[AFQMC on the volume (against r2SCAN)] silicon ditelluride (No. 122): correction by AFQMC to the volume = -5.7 %